Computed values

| Compound | Symmetry | Method | n-type DOS effective mass [mₑ] | CB effective density of states at 300 K [per cm³] | Energy distance from the lowest conduction band to the next [eV] | Effective mass (holes) [mₑ] | Density-of-states mass m_d* for holes [mₑ] | N_v at 300 K [per cm³] |
|---|---|---|---|---|---|---|---|---|
| LaBa2TlSe4 | P2/m | r2SCAN+rVV10 | 0.79 | 1.8e+19 | 1.28 | 0.47 | 0.49 | 8.7e+18 |
| AlP | P42/mnm | DFT-r2SCAN | 1.0 | 2.5e+19 | 0.00 | 0.57 | 1.6 | 5.2e+19 |